- thermal ALD of Rh on the Rh(111) surface from alternating pulses of [RhCl(PF3)2]2 and CH3CH2OH, doses: 10 Pa for 2 s then 100 Pa for 10 s, with 5 s purges: a mean-field microkinetic model on r2SCAN+rVV10//rev-vdW-DF2 (worse than guessing on published processes) (remark: this model missed its lab check; the slab's lower magnetic state isn't used; unlimited, CVD-like growth from an endless supply of gas) net Rh deposition per ALD cycle at 400 °C 0.20 atoms/nm²